Simulation summary

HSE06 on r2SCAN geometries predicts that a Zn atom (bonded to 5 O; 2.27 Å from the defect) at interstitial H (charge +1; as a hydroxyl; nearest metals Zn at 2.3 Å, In at 2.7 Å, In at 2.7 Å, In at 2.8 Å and Zn at 3.0 Å) in a-InGaZnO4 (cooling rate 3 K/ps) (remark: such values missed their lab check; a learned potential made the glass) has a ⁶⁷Zn NMR quadrupolar coupling parameter C_Q of -20.2 MHz.